Computed values

At the band alignment in G0W0 (on r2SCAN's bands) level, a CsRbO(101̄) slab [P2₁/m, No. 11] shows a G0W0 ionization potential of 2.62 eV and an electron affinity χ at the G_0W_0 level of -0.40 eV.